Computed values

MgZn2Te3 (space group I-4m2), (100) surface, 6.5 Å film by HISS → VBM depth below vacuum 6.11 eV
Na<sub>2</sub>PdCl<sub>6</sub>, neutral missing Na atom in a sheet, 36-atom cell, chemical potentials of the pure elements by DFT-r2SCAN → ΔE<sub>f</sub> 5.39 eV